{"formula": "monoclinic HfO₂", "case": "La_Hf-Ca_Hf associate", "xc": "r2SCAN", "binding energy ((Ca_Hf–La_Hf) (q = -3) formed from Ca_Hf (q = -2) + La_Hf (q = -1), > 0 is attractive) [eV]": -0.29}
{"formula": "monoclinic ZrO₂", "sg": "P2₁/c", "case": "La_Zr-La_Zr associate", "xc": "HSE06", "binding energy (Fermi energy at mid-gap, > 0 is attractive) [eV]": -0.05, "binding energy (Fermi energy at the conduction band edge, > 0 is attractive) [eV]": -0.05}
{"formula": "monoclinic hafnium zirconium oxide (HfZrO₄)", "sg": "Pc", "case": "Ta_Hf-Al_Hf associate, compositionally ordered alloy", "xc": "r2SCAN", "remark": "some electrons of Al_Hf–Ta_Hf(-4) may be the host's own; Al_Hf–Ta_Hf(-4) may not be converged; some electrons of Ta_Hf(-3) may be the host's own", "binding energy ((Al_Hf–Ta_Hf) (q = -4) formed from Al_Hf (q = -1) + Ta_Hf (q = -3), > 0 is attractive) [eV]": -0.20}
{"formula": "alpha-quartz SiO₂", "sg": "P3₂21", "case": "C_O-As_Si associate", "xc": "r2SCAN", "remark": "As_Si–C_O(-3) has rearranged away from the named sites; the host may rearrange around As_Si–C_O(-3); As_Si–C_O(-3) may not be converged; As_Si–C_O can rearrange into a lower defect", "binding energy ((As_Si–C_O) (q = -3) formed from As_Si (q = -1) + C_O (q = -2), > 0 is attractive) [eV]": -0.74}